Computed values

Compound & Method & Remark & Adsorption-induced change in zero-point energy [eV] & sum of net atomic Bader charges over the adsorbate [e] & ΔΦ upon adsorption (1 adsorbate per 1.11 nm²) [eV] & ω_max of the adsorbate (harmonic) [1/cm] \\
\hline
MoOBr₄/Mo(321) & rev-vdW-DF2 & some starts fell apart, so it may be short-lived & -0.01 & -1.94 & 0.76 & 464 \\